Relaxed structures from a DFT study of interstitial O at the Si core of the basal 30° Shockley partial in SiC (P63mc)

They can include metastable forms and reference structures, such as a clean host or a free molecule. Learned potentials proposed many of the starting structures, and made any amorphous part.

The defect in the perfect supercell (C448OSi448), relaxed in r2SCAN:
897
Lattice="18.6574 -20.1532 -1.5388 18.6574 20.1532 1.5388 0 0 12.3107" pbc="T T T"
C 17.759 -15.65 0.025
Si 15.982 -15.076 0.004
Si 21.333 -15.072 0.01
C 15.984 -13.196 0
C 21.328 -13.193 0.009
Si 14.209 -12.579 0
Si 19.547 -12.569 0.003
Si 24.876 -12.592 0.001
C 14.211 -10.687 0
C 19.547 -10.679 0.001
C 24.876 -10.697 0
Si 10.66 -10.076 0
Si 15.989 -10.063 0.001
Si 21.325 -10.063 0.002
Si 26.653 -10.076 0
C 10.661 -8.187 0
C 15.99 -8.177 0
C 21.324 -8.177 0.001
C 26.654 -8.188 0
Si 7.109 -7.563 0
Si 12.437 -7.553 0.001
Si 23.101 -7.55 0
Si 28.431 -7.559 0
Si 17.768 -7.547 0
C 7.11 -5.668 0
C 12.437 -5.659 0
C 17.768 -5.654 0
C 23.101 -5.657 0
C 28.432 -5.665 0
Si 5.334 -5.051 -0.001
Si 10.66 -5.038 0
Si 15.991 -5.033 0
Si 21.324 -5.033 0
Si 26.655 -5.038 0
Si 31.985 -5.049 0
C 5.332 -3.16 -0.001
C 31.986 -3.159 0
C 10.659 -3.15 0
C 15.991 -3.146 0
C 21.324 -3.146 0
C 26.656 -3.15 0
Si 3.554 -2.541 -0.003
Si 8.882 -2.52 0
Si 14.213 -2.517 0
Si 19.547 -2.516 0
Si 24.879 -2.518 0
Si 30.21 -2.522 0
C 35.469 -0.788 0.01
C 3.551 -0.64 -0.002
C 8.881 -0.626 0
C 14.214 -0.623 0
C 19.547 -0.623 0
C 24.88 -0.624 0
C 30.214 -0.626 0.001
Si 5.327 -0.004 -0.001
Si 10.658 -0.002 0
Si 15.991 -0.001 0
Si 21.325 -0.001 0
Si 26.658 -0.001 0
Si 31.994 -0.003 0
Si 17.748 -17.52 0.062
C 18.656 -18.258 1.542
Si 20.433 -17.621 1.54
C 15.105 -15.737 1.536
C 20.433 -15.72 1.537
C 13.327 -13.222 1.539
C 18.662 -13.193 1.547
C 23.988 -13.221 1.541
Si 16.88 -12.577 1.541
Si 22.215 -12.577 1.545
C 11.549 -10.699 1.539
C 16.88 -10.685 1.54
C 22.213 -10.685 1.542
Si 13.325 -10.07 1.54
Si 18.658 -10.062 1.54
Si 23.99 -10.069 1.54
C 7.996 -8.192 1.539
C 13.325 -8.182 1.54
C 18.657 -8.175 1.54
C 23.99 -8.182 1.539
C 29.318 -8.192 1.539
Si 9.772 -7.558 1.539
Si 25.767 -7.555 1.539
Si 15.102 -7.549 1.539
Si 20.435 -7.547 1.539
C 9.772 -5.663 1.539
C 15.102 -5.656 1.539
C 20.434 -5.654 1.539
C 25.767 -5.661 1.539
C 31.096 -5.67 1.539
Si 7.996 -5.041 1.539
Si 13.325 -5.035 1.539
Si 18.657 -5.032 1.539
Si 23.99 -5.035 1.539
Si 29.32 -5.042 1.539
C 7.994 -3.152 1.539
C 29.321 -3.153 1.539
C 13.325 -3.147 1.539
C 18.658 -3.145 1.539
C 23.99 -3.147 1.539
Si 6.218 -2.523 1.538
Si 11.548 -2.519 1.539
Si 16.88 -2.516 1.539
Si 22.213 -2.516 1.539
Si 27.545 -2.52 1.539
Si 32.87 -2.533 1.543
C 0.89 -0.678 1.544
C 6.215 -0.627 1.538
C 11.547 -0.624 1.539
C 16.88 -0.623 1.539
C 22.214 -0.623 1.539
C 27.546 -0.625 1.539
C 32.877 -0.632 1.543
Si 2.657 -0.002 1.523
Si 7.992 -0.002 1.539
Si 13.324 -0.001 1.539
Si 18.658 -0.001 1.539
Si 23.991 -0.001 1.539
Si 29.324 -0.002 1.539
Si 34.662 -0.028 1.533
C 2.664 1.896 1.539
C 7.992 1.887 1.539
C 13.324 1.887 1.539
C 18.658 1.887 1.539
C 23.991 1.887 1.539
C 29.324 1.887 1.539
C 34.672 1.882 1.529
Si 4.444 2.522 1.546
Si 9.77 2.518 1.539
Si 15.102 2.516 1.539
Si 20.435 2.516 1.539
Si 25.768 2.517 1.539
Si 31.102 2.519 1.538
C 4.442 4.421 1.543
C 9.77 4.412 1.539
C 15.102 4.41 1.539
C 20.435 4.41 1.539
C 25.768 4.412 1.539
C 31.099 4.416 1.538
Si 7.994 5.037 1.539
Si 13.324 5.033 1.539
Si 18.657 5.031 1.539
Si 23.99 5.033 1.539
Si 29.321 5.038 1.539
C 7.994 6.926 1.539
C 13.325 6.921 1.539
C 18.657 6.918 1.539
C 23.99 6.921 1.539
C 29.319 6.927 1.539
Si 16.88 7.548 1.539
Si 22.213 7.549 1.538
Si 11.548 7.553 1.539
Si 27.543 7.556 1.539
C 11.547 9.447 1.539
C 16.88 9.44 1.539
C 22.213 9.443 1.538
C 27.542 9.451 1.539
Si 13.324 10.066 1.539
Si 18.657 10.06 1.538
Si 23.99 10.066 1.539
C 18.658 11.946 1.538
C 13.324 11.954 1.539
C 23.991 11.953 1.539
Si 15.101 12.577 1.538
Si 20.436 12.574 1.538
C 15.101 14.468 1.538
C 20.438 14.465 1.538
Si 18.657 15.076 1.538
C 18.654 16.967 1.533
Si 16.825 17.523 1.541
Si 18.66 -15.073 1.552
Si 17.773 -17.63 3.088
C 17.772 -15.731 3.078
Si 15.994 -15.11 3.077
Si 21.323 -15.105 3.08
C 15.993 -13.219 3.077
C 21.324 -13.215 3.08
Si 14.215 -12.591 3.077
Si 19.55 -12.574 3.082
Si 24.878 -12.592 3.079
C 14.215 -10.695 3.077
C 19.549 -10.683 3.08
C 24.877 -10.697 3.078
Si 10.661 -10.077 3.078
Si 15.991 -10.067 3.078
Si 21.325 -10.063 3.08
Si 26.654 -10.076 3.078
C 10.661 -8.188 3.078
C 15.991 -8.179 3.078
C 21.324 -8.177 3.079
C 26.654 -8.188 3.078
Si 7.108 -7.561 3.077
Si 12.437 -7.554 3.078
Si 23.101 -7.551 3.078
Si 28.431 -7.559 3.078
Si 17.767 -7.547 3.078
C 7.107 -5.666 3.077
C 12.437 -5.66 3.078
C 17.768 -5.654 3.078
C 23.101 -5.657 3.078
C 28.431 -5.664 3.078
Si 5.33 -5.045 3.077
Si 10.66 -5.038 3.078
Si 15.991 -5.033 3.078
Si 21.324 -5.033 3.078
Si 26.655 -5.038 3.078
Si 31.982 -5.049 3.08
C 5.329 -3.154 3.077
C 31.982 -3.159 3.081
C 10.659 -3.15 3.078
C 15.991 -3.146 3.078
C 21.324 -3.146 3.078
C 26.656 -3.15 3.078
Si 3.553 -2.524 3.076
Si 8.882 -2.52 3.077
Si 14.214 -2.517 3.078
Si 19.547 -2.516 3.078
Si 24.879 -2.518 3.078
Si 30.208 -2.522 3.079
C 3.545 -0.625 3.07
C 8.881 -0.625 3.078
C 14.213 -0.623 3.078
C 19.547 -0.623 3.078
C 24.88 -0.624 3.078
C 30.211 -0.627 3.079
C 35.537 -0.641 3.079
Si 5.325 -0.002 3.076
Si 10.658 -0.001 3.078
Si 15.991 -0.001 3.078
Si 21.325 -0.001 3.078
Si 26.658 -0.001 3.078
Si 31.988 -0.004 3.078
Si 37.303 -0.003 3.066
C 5.33 1.888 3.081
C 10.658 1.887 3.078
C 15.991 1.887 3.078
C 21.324 1.887 3.078
C 26.658 1.887 3.078
C 31.991 1.886 3.077
Si 7.106 2.519 3.079
Si 12.435 2.517 3.078
Si 17.768 2.516 3.078
Si 23.102 2.517 3.078
Si 28.435 2.518 3.078
Si 33.767 2.515 3.074
C 7.106 4.415 3.079
C 12.436 4.411 3.078
C 17.768 4.409 3.078
C 23.101 4.41 3.078
C 28.433 4.413 3.078
Si 5.331 5.043 3.08
Si 10.659 5.035 3.078
Si 15.991 5.032 3.078
Si 21.324 5.032 3.078
Si 26.656 5.035 3.078
Si 31.985 5.04 3.078
C 10.659 6.923 3.078
C 15.991 6.919 3.078
C 21.324 6.919 3.078
C 26.655 6.924 3.078
Si 14.213 7.55 3.078
Si 19.547 7.548 3.078
Si 8.883 7.556 3.078
Si 24.878 7.552 3.078
Si 30.207 7.559 3.078
C 14.213 9.443 3.078
C 19.547 9.441 3.078
C 24.878 9.446 3.078
C 8.883 9.451 3.078
Si 10.66 10.072 3.078
Si 15.991 10.062 3.078
Si 21.324 10.064 3.078
Si 26.654 10.073 3.078
C 15.99 11.949 3.079
C 21.325 11.951 3.078
Si 12.438 12.588 3.078
Si 17.768 12.573 3.078
Si 23.102 12.583 3.077
C 17.767 14.465 3.079
C 23.104 14.477 3.077
Si 15.983 15.074 3.089
Si 21.327 15.089 3.077
C 15.976 16.947 3.098
C 21.33 16.976 3.077
Si 19.557 17.573 3.097
C 18.659 -18.264 4.624
Si 20.435 -17.63 4.622
C 15.106 -15.736 4.616
C 20.435 -15.732 4.618
Si 18.659 -15.105 4.616
C 13.328 -13.224 4.616
C 18.66 -13.213 4.615
C 23.989 -13.223 4.617
Si 16.882 -12.586 4.616
Si 22.213 -12.586 4.617
C 11.55 -10.699 4.616
C 16.881 -10.69 4.616
C 22.213 -10.691 4.617
Si 13.326 -10.073 4.616
Si 18.658 -10.061 4.616
Si 23.99 -10.072 4.617
C 7.996 -8.191 4.616
C 13.325 -8.184 4.616
C 18.656 -8.175 4.616
C 23.989 -8.183 4.617
C 29.318 -8.192 4.617
Si 9.772 -7.557 4.616
Si 25.766 -7.555 4.617
Si 15.102 -7.55 4.616
Si 20.434 -7.547 4.617
C 9.771 -5.663 4.616
C 15.102 -5.656 4.616
C 20.434 -5.654 4.617
C 25.766 -5.661 4.617
C 31.093 -5.669 4.618
Si 7.995 -5.041 4.616
Si 13.325 -5.035 4.616
Si 18.657 -5.032 4.616
Si 23.99 -5.035 4.617
Si 29.318 -5.042 4.617
C 7.993 -3.152 4.616
C 29.319 -3.153 4.618
C 13.325 -3.147 4.616
C 18.657 -3.145 4.616
C 23.99 -3.147 4.617
Si 6.217 -2.521 4.616
Si 11.548 -2.518 4.616
Si 16.88 -2.516 4.617
Si 22.213 -2.516 4.617
Si 27.544 -2.52 4.617
Si 32.872 -2.525 4.618
C 0.882 -0.626 4.608
C 6.213 -0.626 4.616
C 11.547 -0.624 4.617
C 16.88 -0.623 4.617
C 22.214 -0.623 4.617
C 27.546 -0.625 4.617
C 32.875 -0.629 4.618
Si 2.659 0.001 4.613
Si 7.992 -0.002 4.616
Si 13.324 -0.001 4.617
Si 18.658 -0.001 4.617
Si 23.991 -0.001 4.617
Si 29.323 -0.002 4.617
Si 34.651 -0.005 4.619
C 2.662 1.892 4.617
C 7.993 1.887 4.618
C 13.324 1.887 4.617
C 18.658 1.887 4.617
C 23.991 1.887 4.617
C 29.324 1.887 4.617
C 34.654 1.887 4.618
Si 4.44 2.522 4.619
Si 9.77 2.518 4.617
Si 15.102 2.516 4.617
Si 20.435 2.516 4.617
Si 25.768 2.517 4.617
Si 31.102 2.519 4.617
C 4.441 4.418 4.618
C 9.771 4.412 4.617
C 15.102 4.41 4.617
C 20.435 4.41 4.616
C 25.767 4.412 4.616
C 31.098 4.414 4.617
Si 7.995 5.038 4.618
Si 13.325 5.033 4.617
Si 18.657 5.031 4.616
Si 23.99 5.033 4.616
Si 29.321 5.037 4.617
C 7.996 6.926 4.617
C 13.325 6.921 4.617
C 18.657 6.918 4.616
C 23.99 6.921 4.616
C 29.32 6.926 4.617
Si 16.88 7.548 4.617
Si 22.213 7.55 4.616
Si 11.548 7.553 4.617
Si 27.543 7.555 4.617
C 11.547 9.447 4.617
C 16.88 9.441 4.617
C 22.213 9.444 4.617
C 27.543 9.45 4.617
Si 13.324 10.067 4.617
Si 18.658 10.062 4.617
Si 23.989 10.069 4.617
C 18.658 11.949 4.617
C 13.323 11.954 4.617
C 23.989 11.957 4.617
Si 15.1 12.577 4.621
Si 20.435 12.581 4.617
C 15.097 14.466 4.625
C 20.434 14.475 4.616
Si 18.654 15.088 4.619
C 18.653 16.975 4.623
Si 16.877 17.612 4.617
C 17.771 -15.727 6.15
Si 19.55 -12.571 6.149
Si 17.777 -17.627 6.164
Si 15.993 -15.107 6.154
Si 21.322 -15.105 6.157
C 15.993 -13.217 6.155
C 21.324 -13.214 6.154
Si 14.215 -12.589 6.155
Si 24.877 -12.593 6.156
C 14.215 -10.694 6.155
C 19.549 -10.68 6.151
C 24.877 -10.698 6.156
Si 10.661 -10.076 6.154
Si 15.991 -10.066 6.154
Si 21.325 -10.063 6.153
Si 26.654 -10.076 6.156
C 10.661 -8.187 6.154
C 15.991 -8.178 6.154
C 21.324 -8.176 6.155
C 26.654 -8.188 6.156
Si 7.107 -7.561 6.155
Si 12.437 -7.553 6.154
Si 23.101 -7.55 6.155
Si 28.43 -7.559 6.156
Si 17.767 -7.547 6.155
C 7.106 -5.666 6.155
C 12.437 -5.659 6.155
C 17.768 -5.654 6.155
C 23.101 -5.657 6.155
C 28.43 -5.665 6.156
Si 5.329 -5.043 6.155
Si 10.66 -5.038 6.155
Si 15.991 -5.033 6.155
Si 21.324 -5.033 6.155
Si 26.654 -5.038 6.156
Si 31.983 -5.046 6.156
C 5.328 -3.154 6.154
C 31.985 -3.156 6.156
C 10.659 -3.15 6.155
C 15.991 -3.146 6.155
C 21.324 -3.146 6.155
C 26.655 -3.15 6.156
Si 3.551 -2.522 6.154
Si 8.882 -2.52 6.155
Si 14.213 -2.517 6.155
Si 19.547 -2.516 6.155
Si 24.879 -2.518 6.155
Si 30.209 -2.522 6.156
C 3.547 -0.625 6.154
C 8.881 -0.625 6.155
C 14.213 -0.623 6.155
C 19.547 -0.623 6.155
C 24.88 -0.624 6.155
C 30.211 -0.626 6.157
C 35.538 -0.629 6.158
Si -0.001 -0.002 6.156
Si 5.325 -0.001 6.155
Si 10.658 -0.001 6.155
Si 15.991 -0.001 6.155
Si 21.325 -0.001 6.155
Si 26.657 -0.001 6.156
Si 31.989 -0.003 6.158
C 5.327 1.888 6.157
C 10.658 1.887 6.156
C 15.991 1.887 6.155
C 21.325 1.887 6.155
C 26.658 1.887 6.156
C 31.989 1.887 6.157
Si 7.104 2.519 6.157
Si 12.435 2.517 6.156
Si 17.768 2.516 6.155
Si 23.102 2.517 6.155
Si 28.435 2.518 6.156
Si 33.766 2.52 6.16
C 7.105 4.414 6.156
C 12.436 4.411 6.156
C 17.768 4.409 6.155
C 23.101 4.41 6.155
C 28.432 4.413 6.155
Si 5.329 5.041 6.157
Si 10.659 5.035 6.156
Si 15.991 5.032 6.155
Si 21.324 5.032 6.155
Si 26.655 5.035 6.155
Si 31.986 5.039 6.155
C 10.66 6.923 6.156
C 15.991 6.919 6.155
C 21.324 6.919 6.155
C 26.655 6.924 6.155
Si 14.214 7.55 6.156
Si 19.547 7.548 6.155
Si 8.884 7.556 6.156
Si 24.878 7.553 6.155
Si 30.208 7.559 6.155
C 14.214 9.444 6.155
C 19.547 9.441 6.155
C 24.878 9.447 6.155
C 8.884 9.451 6.156
Si 10.66 10.072 6.156
Si 15.992 10.063 6.156
Si 21.324 10.066 6.155
Si 26.654 10.073 6.155
C 15.991 11.949 6.157
C 21.324 11.954 6.155
Si 12.437 12.589 6.156
Si 17.767 12.579 6.156
Si 23.1 12.588 6.155
C 17.766 14.473 6.156
C 23.099 14.484 6.154
Si 15.989 15.1 6.157
Si 21.322 15.106 6.154
C 15.991 16.991 6.158
C 21.32 16.997 6.153
Si 19.543 17.628 6.154
C 18.659 -18.248 7.713
Si 20.426 -17.619 7.703
C 15.099 -15.729 7.691
C 20.43 -15.718 7.7
Si 18.655 -15.065 7.675
C 13.325 -13.22 7.694
C 18.663 -13.186 7.682
C 23.987 -13.222 7.694
Si 16.879 -12.573 7.691
Si 22.214 -12.578 7.689
C 11.548 -10.698 7.693
C 16.879 -10.682 7.692
C 22.213 -10.686 7.691
Si 13.324 -10.069 7.693
Si 18.658 -10.061 7.692
Si 23.99 -10.07 7.694
C 7.996 -8.191 7.693
C 13.325 -8.181 7.693
C 18.657 -8.175 7.693
C 23.99 -8.182 7.694
C 29.318 -8.192 7.694
Si 9.772 -7.558 7.693
Si 25.766 -7.555 7.694
Si 15.102 -7.549 7.693
Si 20.435 -7.547 7.694
C 9.772 -5.663 7.693
C 15.102 -5.656 7.694
C 20.435 -5.654 7.694
C 25.766 -5.66 7.694
C 31.094 -5.669 7.693
Si 7.996 -5.041 7.693
Si 13.325 -5.035 7.694
Si 18.657 -5.032 7.694
Si 23.99 -5.035 7.694
Si 29.319 -5.041 7.694
C 7.995 -3.152 7.693
C 29.32 -3.153 7.694
C 13.325 -3.147 7.694
C 18.658 -3.145 7.694
C 23.99 -3.147 7.694
Si 6.218 -2.522 7.693
Si 11.548 -2.519 7.694
Si 16.88 -2.516 7.694
Si 22.213 -2.516 7.694
Si 27.544 -2.519 7.694
Si 32.874 -2.524 7.695
C 0.882 -0.629 7.695
C 6.215 -0.627 7.694
C 11.547 -0.624 7.694
C 16.88 -0.623 7.694
C 22.214 -0.623 7.694
C 27.546 -0.625 7.695
C 32.878 -0.628 7.697
Si 2.659 -0.002 7.698
Si 7.992 -0.002 7.694
Si 13.324 -0.001 7.694
Si 18.658 -0.001 7.694
Si 23.991 -0.001 7.694
Si 29.323 -0.002 7.695
Si 34.655 -0.002 7.703
C 2.662 1.891 7.702
C 7.991 1.887 7.696
C 13.324 1.886 7.694
C 18.658 1.887 7.694
C 23.991 1.887 7.694
C 29.324 1.887 7.695
C 34.656 1.891 7.702
Si 4.437 2.52 7.697
Si 9.769 2.518 7.695
Si 15.102 2.516 7.694
Si 20.435 2.516 7.694
Si 25.769 2.517 7.694
Si 31.101 2.519 7.697
C 4.44 4.417 7.695
C 9.77 4.412 7.695
C 15.102 4.41 7.694
C 20.435 4.41 7.694
C 25.767 4.412 7.694
C 31.096 4.415 7.693
Si 7.994 5.037 7.695
Si 13.325 5.033 7.694
Si 18.657 5.031 7.694
Si 23.99 5.033 7.694
Si 29.32 5.038 7.694
C 7.995 6.926 7.695
C 13.325 6.921 7.694
C 18.658 6.918 7.694
C 23.99 6.921 7.694
C 29.319 6.927 7.694
Si 16.88 7.548 7.694
Si 22.213 7.55 7.693
Si 11.548 7.553 7.695
Si 27.543 7.556 7.693
C 11.548 9.447 7.694
C 16.881 9.44 7.694
C 22.213 9.444 7.693
C 27.542 9.451 7.693
Si 13.325 10.068 7.694
Si 18.659 10.062 7.693
Si 23.989 10.07 7.693
C 18.659 11.949 7.692
C 13.325 11.956 7.694
C 23.989 11.959 7.693
Si 15.102 12.583 7.694
Si 20.434 12.584 7.693
C 15.101 14.478 7.694
C 20.433 14.48 7.692
Si 18.655 15.101 7.691
C 18.655 16.993 7.69
Si 16.879 17.627 7.695
Si 17.757 -17.498 9.212
C 17.743 -15.624 9.187
Si 15.977 -15.066 9.221
Si 21.331 -15.075 9.226
C 15.979 -13.187 9.231
C 21.327 -13.195 9.227
Si 14.206 -12.575 9.232
Si 19.547 -12.567 9.228
Si 24.875 -12.592 9.233
C 14.209 -10.684 9.233
C 19.547 -10.678 9.232
C 24.876 -10.697 9.233
Si 10.66 -10.075 9.232
Si 15.989 -10.062 9.232
Si 21.325 -10.063 9.232
Si 26.653 -10.076 9.233
C 10.661 -8.187 9.232
C 15.99 -8.176 9.232
C 21.324 -8.176 9.233
C 26.654 -8.188 9.233
Si 7.109 -7.563 9.232
Si 12.437 -7.553 9.232
Si 23.101 -7.55 9.233
Si 28.43 -7.559 9.233
Si 17.768 -7.546 9.232
C 7.109 -5.668 9.232
C 12.437 -5.659 9.232
C 17.768 -5.654 9.233
C 23.101 -5.657 9.233
C 28.431 -5.664 9.233
Si 5.333 -5.049 9.232
Si 10.66 -5.038 9.232
Si 15.991 -5.033 9.233
Si 21.324 -5.033 9.233
Si 26.655 -5.038 9.233
Si 31.983 -5.048 9.231
C 5.333 -3.158 9.231
C 31.983 -3.158 9.231
C 10.659 -3.15 9.233
C 15.991 -3.146 9.233
C 21.324 -3.146 9.233
C 26.656 -3.15 9.233
Si 3.557 -2.533 9.231
Si 8.882 -2.52 9.232
Si 14.213 -2.517 9.233
Si 19.547 -2.516 9.233
Si 24.879 -2.518 9.233
Si 30.209 -2.522 9.232
C 3.553 -0.631 9.235
C 8.881 -0.626 9.233
C 14.213 -0.623 9.233
C 19.547 -0.623 9.233
C 24.88 -0.624 9.233
C 30.212 -0.626 9.234
C 35.544 -0.639 9.243
Si 5.326 -0.004 9.233
Si 10.658 -0.002 9.233
Si 15.991 -0.001 9.233
Si 21.325 -0.001 9.233
Si 26.658 -0.001 9.234
Si 31.99 -0.002 9.236
C 5.324 1.886 9.236
C 10.658 1.887 9.233
C 15.991 1.886 9.233
C 21.325 1.887 9.233
C 26.658 1.887 9.234
C 31.99 1.888 9.236
Si 7.102 2.519 9.235
Si 12.435 2.517 9.233
Si 17.768 2.516 9.233
Si 23.102 2.517 9.233
Si 28.435 2.518 9.234
Si 33.766 2.525 9.243
C 7.105 4.414 9.233
C 12.435 4.411 9.233
C 17.768 4.409 9.233
C 23.101 4.41 9.233
C 28.433 4.413 9.233
Si 5.329 5.04 9.233
Si 10.659 5.035 9.233
Si 15.991 5.032 9.233
Si 21.324 5.032 9.233
Si 26.656 5.035 9.233
Si 31.982 5.043 9.232
C 10.659 6.923 9.233
C 15.991 6.919 9.233
C 21.324 6.919 9.232
C 26.655 6.924 9.232
Si 14.213 7.55 9.233
Si 19.547 7.548 9.232
Si 8.883 7.556 9.234
Si 24.878 7.552 9.232
Si 30.206 7.56 9.232
C 14.213 9.443 9.233
C 19.547 9.441 9.232
C 24.878 9.446 9.231
C 8.883 9.451 9.233
Si 10.66 10.072 9.233
Si 15.991 10.062 9.232
Si 21.324 10.065 9.231
Si 26.654 10.073 9.232
C 15.99 11.947 9.23
C 21.324 11.952 9.23
Si 12.437 12.589 9.233
Si 17.766 12.575 9.228
Si 23.1 12.587 9.232
C 17.763 14.464 9.223
C 23.1 14.482 9.232
Si 15.99 15.099 9.23
Si 21.322 15.103 9.232
C 15.992 16.991 9.232
C 21.321 16.994 9.231
Si 19.543 17.623 9.229
O 18.419 -19.091 10.302
C 0.931 -0.795 10.712
C 18.649 16.948 10.747
C 18.676 -17.81 10.809
Si 20.495 -17.514 10.786
C 15.111 -15.719 10.771
C 20.462 -15.646 10.776
Si 18.65 -15.067 10.76
C 13.324 -13.217 10.772
C 18.657 -13.186 10.771
C 23.986 -13.222 10.772
Si 16.875 -12.568 10.771
Si 22.213 -12.577 10.772
C 11.548 -10.697 10.772
C 16.878 -10.678 10.772
C 22.212 -10.685 10.772
Si 13.322 -10.066 10.772
Si 18.657 -10.059 10.772
Si 23.989 -10.07 10.772
C 7.997 -8.192 10.771
C 13.324 -8.18 10.772
C 18.657 -8.174 10.772
C 23.99 -8.182 10.772
C 29.318 -8.192 10.772
Si 9.773 -7.558 10.771
Si 25.766 -7.555 10.772
Si 15.102 -7.548 10.772
Si 20.435 -7.547 10.772
C 9.773 -5.663 10.771
C 15.102 -5.655 10.772
C 20.435 -5.654 10.772
C 25.767 -5.66 10.772
C 31.096 -5.67 10.771
Si 7.996 -5.042 10.771
Si 13.325 -5.035 10.772
Si 18.657 -5.032 10.772
Si 23.99 -5.035 10.772
Si 29.32 -5.042 10.772
C 7.995 -3.153 10.771
C 29.321 -3.153 10.772
C 13.325 -3.147 10.772
C 18.657 -3.145 10.772
C 23.99 -3.147 10.772
Si 6.218 -2.524 10.771
Si 11.547 -2.519 10.772
Si 16.88 -2.516 10.772
Si 22.213 -2.516 10.772
Si 27.545 -2.519 10.772
Si 32.872 -2.529 10.769
C 6.216 -0.628 10.772
C 11.547 -0.624 10.772
C 16.88 -0.623 10.772
C 22.214 -0.623 10.772
C 27.547 -0.625 10.772
C 32.881 -0.628 10.771
Si 2.65 -0.028 10.778
Si 7.993 -0.002 10.772
Si 13.324 -0.001 10.772
Si 18.658 -0.001 10.772
Si 23.991 -0.001 10.772
Si 29.324 -0.002 10.773
Si 34.668 -0.012 10.787
C 2.641 1.883 10.787
C 7.992 1.887 10.773
C 13.324 1.886 10.772
C 18.658 1.887 10.772
C 23.991 1.887 10.772
C 29.324 1.888 10.773
C 34.668 1.904 10.784
Si 4.431 2.515 10.773
Si 9.769 2.518 10.772
Si 15.102 2.516 10.772
Si 20.435 2.516 10.772
Si 25.768 2.517 10.772
Si 31.102 2.52 10.775
C 4.438 4.416 10.771
C 9.77 4.412 10.772
C 15.102 4.41 10.772
C 20.435 4.41 10.772
C 25.768 4.412 10.772
C 31.099 4.417 10.773
Si 7.993 5.037 10.772
Si 13.324 5.033 10.772
Si 18.657 5.031 10.771
Si 23.99 5.033 10.772
Si 29.321 5.038 10.772
C 7.994 6.926 10.772
C 13.325 6.921 10.772
C 18.657 6.918 10.771
C 23.99 6.921 10.771
C 29.319 6.928 10.771
Si 16.88 7.547 10.771
Si 22.213 7.549 10.771
Si 11.548 7.553 10.772
Si 27.543 7.556 10.771
C 11.547 9.447 10.772
C 16.88 9.44 10.771
C 22.213 9.443 10.77
C 27.542 9.451 10.771
Si 13.324 10.067 10.772
Si 18.658 10.061 10.77
Si 23.99 10.067 10.77
C 18.657 11.948 10.769
C 13.323 11.954 10.771
C 23.991 11.954 10.769
Si 15.1 12.576 10.767
Si 20.436 12.576 10.768
C 15.098 14.466 10.763
C 20.436 14.467 10.768
Si 18.652 15.073 10.758
Si 16.882 17.61 10.774
Si 18.662 20.141 10.792
C 5.325 1.887 12.312
C 10.658 1.887 12.311
C 15.991 1.886 12.311
C 21.324 1.887 12.311
C 26.658 1.887 12.311
C 31.995 1.89 12.313
Si 7.103 2.519 12.311
Si 12.435 2.517 12.311
Si 17.768 2.516 12.311
Si 23.102 2.517 12.311
Si 28.435 2.518 12.311
Si 33.774 2.533 12.31
C 7.104 4.414 12.311
C 12.435 4.411 12.311
C 17.768 4.409 12.31
C 23.102 4.41 12.311
C 28.433 4.413 12.311
Si 5.328 5.041 12.311
Si 10.659 5.035 12.311
Si 15.991 5.032 12.311
Si 21.324 5.032 12.31
Si 26.656 5.035 12.311
Si 31.987 5.045 12.311
C 10.659 6.923 12.311
C 15.991 6.919 12.31
C 21.324 6.919 12.31
C 26.655 6.924 12.311
Si 14.213 7.55 12.311
Si 19.547 7.547 12.31
Si 8.883 7.556 12.311
Si 24.878 7.552 12.31
Si 30.206 7.561 12.311
C 14.213 9.443 12.31
C 19.547 9.44 12.31
C 24.878 9.446 12.31
C 8.883 9.451 12.311
Si 10.66 10.072 12.311
Si 15.991 10.062 12.31
Si 21.324 10.063 12.309
Si 26.654 10.073 12.31
C 15.99 11.948 12.309
C 21.326 11.949 12.309
Si 12.438 12.588 12.31
Si 17.768 12.572 12.309
Si 23.106 12.578 12.309
C 17.767 14.463 12.306
C 23.111 14.466 12.309
Si 15.984 15.075 12.3
Si 21.337 15.073 12.308
C 15.977 16.949 12.292
C 21.349 16.946 12.306
Si 19.575 17.52 12.262
Si 18.635 19.692 13.807
